DFT results

- monoclinic HfO2 in P21/c, Ti on Hf's site next to interstitial N, net spin 1 μB at charge +2 and 0 μB at charge +1: r²SCAN (remark: a lower electronic state was found; such values missed their lab check) effective phonon frequency ħΩ for charge state +2 in the +2/+1 configuration coordinate diagram 37 meV, reorganisation energy λ for q = +1, starting at the q = +2 equilibrium geometry 2.12 eV, mean number of phonons emitted (Huang–Rhys factor) on relaxing in charge state +1 from the charge +2 geometry 35, effective phonon frequency ħΩ for charge state +1 in the +2/+1 configuration coordinate diagram 58 meV, full width at half maximum of the emission band at 0 K for electron capture at charge +2 0.47 eV
- zinc-blende GaAs in F-43m, Sn on Ga's site next to a vacancy of Ga, net spin 1 μB at charge -1 and 0 μB at charge -2: HSE (remark: such values missed their lab check) effective phonon frequency ħΩ for charge state -1 in the -1/-2 configuration coordinate diagram 11 meV, reorganisation energy λ for q = -2, starting at the q = -1 equilibrium geometry 0.22 eV, mean number of phonons emitted (Huang–Rhys factor) on relaxing in charge state -2 from the charge -1 geometry 16, effective phonon frequency ħΩ for charge state -2 in the -1/-2 configuration coordinate diagram 14 meV, full width at half maximum of the emission band at 0 K for electron capture at charge -1 0.15 eV